First-principles data

r²SCAN+U+rVV10 gives AuCr<sub>2</sub>SbO<sub>4</sub> [#146] an energy relative to the most stable decomposition products of 32 meV/atom.